B15 Ca3 Si2 in Cmmm, No. 65 by r2SCAN meta-GGA => net magnetization 0.0 μB/atom
Ag1 Al1 P2 S6 in P-31c, No. 163 by r2SCAN+rVV10 => net magnetization 0.0 μB/atom
Bi4 Mg1 S7 in Cm, No. 8 by r2SCAN+rVV10 => net magnetization 0.0 μB/atom
Ga13 Hf1 In2 Ni12 in I-4m2, No. 119 by r2SCAN+rVV10 => net magnetization 0.0 μB/atom
zinc-blende CdTe in F-43m by r2SCAN meta-GGA => net magnetization 0.0 μB/atom
Ga9 Pt2 Y3 in Immm, No. 71 by r2SCAN meta-GGA => net magnetization 0.0 μB/atom
N4 Si2 W1 in P63/mmc, No. 194 by r2SCAN meta-GGA => net magnetization 0.0 μB/atom
Br1 Cu1 in P6222, No. 180 by HSE06+D3 => net magnetization 0.0 μB/atom
Br2 P2 S3 Se1 Zn8 in P1, No. 1 by HSE06 hybrid DFT => net magnetization 0.0 μB/atom
Ta2MoN5 in Cmcm by r2SCAN+rVV10 (remark: the magnetic order is undecided) => net magnetization 0.0 μB/atom
Nb3S2 in I4/mmm by r2SCAN+D4 => net magnetization 0.0 μB/atom
Cs2 Te26 Zn25 in P-4m2, No. 115 by r2SCAN+rVV10 => net magnetization 0.0 μB/atom
Ba1 Li2 Mg1 Te3 in C2/m, No. 12 by r2SCAN meta-GGA => net magnetization 0.0 μB/atom
Ge4Ir4O5 in P-1 by r2SCAN meta-GGA (remark: the magnetic order is undecided) => net magnetization 0.1 μB/atom
Cu1 Ge2 Sb1 Si1 Te1 in P3m1, No. 156 by r2SCAN+rVV10 => net magnetization 0.0 μB/atom
NiSnSi2As4 in I-42m by HSE06+D3 => net magnetization 0.0 μB/atom
Bi1 Hf2 in I4/mmm, No. 139 by r2SCAN+rVV10 => net magnetization 0.0 μB/atom
Cu1 Hf2 N4 Sc1 in P-3m1, No. 164 by r2SCAN meta-GGA => net magnetization 0.0 μB/atom
N2S4O2 in P-1 by r2SCAN+rVV10 => net magnetization 0.0 μB/atom
Cu2 S4 Ti1 Zn1 in I-42m, No. 121 by HSE06 hybrid DFT => net magnetization 0.0 μB/atom
Na1 Ni3 O6 in C2/m, No. 12 by r2SCAN+U+rVV10 (remark: the magnetic order is undecided) => net magnetization 0.1 μB/atom
Pt2Hg3 in R-3c by r2SCAN meta-GGA => net magnetization 0.0 μB/atom
Cu10 Li12 Te11 in C2, No. 5 by r2SCAN+rVV10 => net magnetization 0.0 μB/atom
Ga1 K1 O2 in Pbca, No. 61 by HSE06 hybrid DFT => net magnetization 0.0 μB/atom
Mn1 Ni3 O4 in I4/mmm, No. 139 by r2SCAN+U => net magnetization 0.0 μB/atom
Y2NiSn6 in Cmmm by r2SCAN meta-GGA => net magnetization 0.0 μB/atom
Al5 Cu2 Li3 S6 Se4 in C222, No. 21 by HSE06 hybrid DFT => net magnetization 0.0 μB/atom
PbBi2O4 in P21 by optB86b-vdW => net magnetization 0.0 μB/atom
Al1 Fe1 N2 in Pna21, No. 33 by r2SCAN meta-GGA => net magnetization 0.0 μB/atom
CaMg5Ni2O8 in I4/mmm by r2SCAN+U+rVV10 => net magnetization 0.0 μB/atom
WC-type ZrTe by r2SCAN meta-GGA => net magnetization 0.0 μB/atom
ζ-V2O5 in C2/m, No. 12 by r2SCAN+U => net magnetization 0.0 μB/atom